| formula | space group | system | theory | work function [eV] |
|---|---|---|---|---|
| RuNi | - | (100) surface slab, approximately 8 Å thick, {111} in cubic notation, with copper replacing the outermost nickel | LDA | 5.10 |
| NbW4 | I4/mmm | (110) surface, 6.7 Å film | PBEsol | 4.81 |